Computed values

Calculations on Nb on Zr's site next to interstitial H in monoclinic ZrO2 (P21/c) (charge -1, spin 1/2, about C1 symmetry, nucleus: O with 2 Zr at 2.03 to 2.14 Å and 1 Nb at 2.08 Å, 2.08 Å from the atom with the most spin) with DFT-HSE06 yield a ¹⁷O HFC principal value Aii (lowest in magnitude) of -2.93 MHz, an intermediate-magnitude principal value of the ¹⁷O hyperfine tensor of 7.17 MHz, a ¹⁷O A-tensor eigenvalue of largest magnitude of 8.23 MHz and a core correction A1c to the ¹⁷O Fermi-contact hyperfine coupling of 1.20 MHz.

With DFT-HSE06, we obtain for Rh on Hf's site in monoclinic HfO2 (P21/c) (charge +1, spin 1, about C1 symmetry, nucleus: O with 1 Rh at 1.90 Å and 2 Hf at 2.09 to 2.17 Å, 1.9 Å from the atom with the most spin) a ¹⁷O HFC principal value Aii (lowest in magnitude) of 3.72 MHz, an intermediate-magnitude principal value of the ¹⁷O hyperfine tensor of 5.85 MHz, a ¹⁷O A-tensor eigenvalue of largest magnitude of -29.8 MHz and a core correction A1c to the ¹⁷O Fermi-contact hyperfine coupling of 8.23 MHz.

Calculations on N on O's site next to interstitial Cu in alpha-Al2O3 (R-3c) (charge +3, spin 3/2, about C1 symmetry, nucleus: O with 4 Al at 1.90 to 2.13 Å and 1 Cu at 1.92 Å, 2.74 Å from the atom with the most spin, mean of 2 alike) with DFT-HSE06 yield a ¹⁷O HFC principal value Aii (lowest in magnitude) of -3.80 MHz, an intermediate-magnitude principal value of the ¹⁷O hyperfine tensor of -4.30 MHz, a ¹⁷O A-tensor eigenvalue of largest magnitude of -31.8 MHz and a core correction A1c to the ¹⁷O Fermi-contact hyperfine coupling of 7.31 MHz.

Calculations on Hf-site W paired with Hf-site Sr in HfZrO4 (Pc, No. 7) (polar orthorhombic phase, Hf and Zr in alternate (001) planes, charge +1, spin 1/2, about C1 symmetry, nucleus: O with 1 Hf at 2.08 Å, 1 O at 2.08 Å, 1 Zr at 2.10 Å and 1 Sr at 2.32 Å, with the most spin) with DFT-HSE06 (remark: this charge is never the stable one) yield a ¹⁷O HFC principal value Aii (lowest in magnitude) of 40.7 MHz, an intermediate-magnitude principal value of the ¹⁷O hyperfine tensor of 41.7 MHz, a ¹⁷O A-tensor eigenvalue of largest magnitude of -249 MHz and a core correction A1c to the ¹⁷O Fermi-contact hyperfine coupling of 83.0 MHz.

With DFT-HSE06, we obtain for Fe on Ga's site next to Ge on Ga's site in β-Ga2O3 (C2/m) (charge 0, spin 2, on the Ga site with 4 O at a mean 1.84 Å and the Ga site with 6 O at a mean 2.00 Å, about C1 symmetry, nucleus: O with 2 Ga at 1.81 Å and 1 Fe at 2.00 Å, 2.0 Å from the atom with the most spin) a ¹⁷O HFC principal value Aii (lowest in magnitude) of -11.4 MHz, an intermediate-magnitude principal value of the ¹⁷O hyperfine tensor of -12.8 MHz, a ¹⁷O A-tensor eigenvalue of largest magnitude of -15.6 MHz and a core correction A1c to the ¹⁷O Fermi-contact hyperfine coupling of 1.21 MHz.

Calculations on Hf-site La in zircon-type HfSiO4 (charge 0, spin 1/2, about C1 symmetry, nucleus: O with 1 Si at 1.64 Å and 2 Hf at 2.12 to 2.27 Å, 2.7 Å from the atom with the most spin) with DFT-HSE06 (remark: the defect's images may have set the spin's place) yield a ¹⁷O HFC principal value Aii (lowest in magnitude) of -3.14 MHz, an intermediate-magnitude principal value of the ¹⁷O hyperfine tensor of -3.19 MHz, a ¹⁷O A-tensor eigenvalue of largest magnitude of -9.66 MHz and a core correction A1c to the ¹⁷O Fermi-contact hyperfine coupling of 1.53 MHz.

Calculations on Si-site Zr paired with Si-site Zr in low quartz (SiO2) (charge -1, spin 1/2, about C1 symmetry, nucleus: O with 2 Si at 1.61 to 1.62 Å, 3.58 Å from the atom with the most spin) with DFT-HSE06 (remark: a lower, rearranged state exists) yield a ¹⁷O HFC principal value Aii (lowest in magnitude) of -11.2 MHz, an intermediate-magnitude principal value of the ¹⁷O hyperfine tensor of -11.3 MHz, a ¹⁷O A-tensor eigenvalue of largest magnitude of -14.0 MHz and a core correction A1c to the ¹⁷O Fermi-contact hyperfine coupling of 0.34 MHz.

With DFT-HSE06, we obtain for Ti-site vanadium in rutile (TiO2) (charge -1, spin 1, about D2h symmetry, nucleus: O with 2 Ti at 1.91 to 1.93 Å and 1 V at 2.00 Å, 2.0 Å from the atom with the most spin, mean of 2 alike) a ¹⁷O HFC principal value Aii (lowest in magnitude) of 1.38 MHz, an intermediate-magnitude principal value of the ¹⁷O hyperfine tensor of 2.78 MHz, a ¹⁷O A-tensor eigenvalue of largest magnitude of 5.13 MHz and a core correction A1c to the ¹⁷O Fermi-contact hyperfine coupling of -0.73 MHz.